Simulation summary

silicon carbide (F-43m, No. 216), interstitial O at the core of the pure-edge Lomer dislocation with C core atoms, Burgers vector 1/2⟨110⟩, line along ⟨110⟩, glide plane (001), core structure: 5/7 ring, one defect per 12.3 Å of line
functional: r2SCAN meta-GGA
remark: the crystal between the cell's cores is strongly sheared
nearest-neighbor distance of O at the dislocation core, charge state 0: 1.63 angstrom
Löwdin atomic charge of O at the dislocation core (defect charge state 0): -0.82 e
distance r from the core center, most stable site, charge state 0: 0.7 angstrom
excess Voronoi volume, in the undecorated dislocation core, of the lowest-energy site for defect charge 0: 5.5 %